Simulation summary

clean MgO(100) surface, surface Mg atom (bonded to 5 O, and to N of the adsorbate; 0.2 Å above the adsorbate-free surface's top heavy atom; one of 3 alike) beside intact adsorbed Ti(NMe2)4, coverage 0.71 per nm² by PBEsol ΔSCF on r2SCAN+rVV10 geometries (remark: its lab check passed, but had no case like this) -> core-level Mg 2p3/2 binding-energy shift (relative to the substrate's own line) 0.34 eV